| crystal | symmetry | functional | result |
|---|---|---|---|
| Pb5S2SeTe2 | I4mm | DFT-HSE06 | calculated energy band gap 0.92 eV |
| Zn6STe5 | P3m1 | PBEsol+D3(BJ) | effective mass of electrons 0.11 m0 |